Compound; Symmetry; System; Method; Remark; Principal ³¹P hyperfine value (smallest in size) [MHz]; Principal ³¹P hyperfine value (middle in size) [MHz]; Principal ³¹P hyperfine value (largest in size) [MHz]
wurtzite GaN; P63mc; Fe-P pair (Fe_Ga–P_N), charge -1, spin 2, about Cs symmetry, nucleus: P with 3 Ga at 2.20 Å and 1 Fe at 2.25 Å, part of the defect, 2.25 Å from the atom with the most spin; HSE; the isotropic part lacks core polarization; 52.5; 52.7; 64.6